trigonal FeCoAl in No. 156 | LDA | mean density of states in a window of roughly ±0.4 eV centred on E_F: 0.853 states/eV per atom | spin polarization ratio near the Fermi energy: -2.04 % | largest local magnetic moment (spin contribution): 2.478 μB
HfNbPt2Ge2 in Pmn21 | mBEEF | mean density of states in a window of roughly ±0.4 eV centred on E_F: 0.456 states/eV per atom